Simulation summary

Calculations on rhombohedral Sc$_4$GaAl$_3$N$_8$ [R3m, no. 160] with PET-MAD-S 1.6 (machine-learned potential) yield a C$_{44}$ of 153.8 GPa, an isotropic Poisson ratio (VRH) of 0.213, an aggregate compressional wave velocity V$_P$ of 9.827 km s⁻¹, a shear sound speed (polycrystalline) of 5.934 km s⁻¹ and a Debye temperature from elastic wave velocities of 910.4 K.
With DFT (PBEsol), we obtain for Ir4Cu3 [R3] (remark: without LO-TO splitting) a highest Γ-point phonon frequency of 225 cm-1.
Calculations on hexagonal Sc$_2$SbBi [P6$_3$/mmc, no. 194] (under biaxial strain of +1% in the (0001) plane) with DFT (r2SCAN) (remark: without LO-TO splitting) yield a highest Γ-point phonon frequency of 251 cm-1.
With DFT (r2SCAN), we obtain for α-boron [R-3m, no. 166] (+1.5% uniaxial strain parallel to [11-20]) an average transverse strain of -0.235 %.